Calculated properties

Q: What does DD-PBE0 on HSE06 geometries give for a Mo dopant on a Ga site (Mo_Ga) in β-gallium(III) oxide (No. 12) (charge 0, spin 3/2, on the Ga site with 6 O at a mean 2.00 Å, about Cs symmetry, nucleus: Ga with 4 O at 1.82 to 1.86 Å, 3.4 Å from the atom with the most spin, mean of 2 alike) (remark: the isotropic part lacks core polarization)?
A: The ⁶⁹Ga isotropic hyperfine coupling is 17.5 MHz and the dipolar hyperfine coupling T(⁶⁹Ga) (A∥ = A_iso + 2T) is 0.92 MHz.

Q: What does r²SCAN on HSE06 geometries give for a W dopant on a Ga site (W_Ga) in wurtzite gallium nitride (charge +1, spin 1, about C3v symmetry, nucleus: Ga with 4 N at 1.94 to 1.98 Å, 3.28 Å from the atom with the most spin, mean of 3 alike) (remark: the isotropic part lacks core polarization; in a test radical the isotropic part was over 25% off the all-electron value)?
A: The ⁶⁹Ga isotropic hyperfine coupling is 50.7 MHz and the dipolar hyperfine coupling T(⁶⁹Ga) (A∥ = A_iso + 2T) is 2.44 MHz.

Task: estimate the r²SCAN on HSE06 geometries result for a S–N defect pair (S_P–N_P) in cubic gallium phosphide (charge 0, spin 1/2, about Cs symmetry, nucleus: Ga with 1 N at 2.03 Å and 3 P at 2.39 to 2.42 Å, 3.28 Å from the atom with the most spin, mean of 2 alike) (remark: this charge is never the stable one; rough, as it's sensitive to the k-mesh; the isotropic part lacks core polarization; in a test radical the isotropic part was over 25% off the all-electron value).
Answer: ⁶⁹Ga isotropic hyperfine coupling 117 MHz and dipolar hyperfine coupling T(⁶⁹Ga) (A∥ = A_iso + 2T) 3.79 MHz

Task: estimate the hybrid DFT (HSE06) result for a vacancy–Si defect pair (V_Ga–Si_Ga) in zinc blende gallium arsenide (charge -1, spin 1/2, about C1 symmetry, nucleus: Ga with 4 As at 2.45 to 2.48 Å, 2.45 Å from the atom with the most spin) (remark: the isotropic part lacks core polarization).
Answer: ⁶⁹Ga isotropic hyperfine coupling -40.4 MHz and dipolar hyperfine coupling T(⁶⁹Ga) (A∥ = A_iso + 2T) 4.87 MHz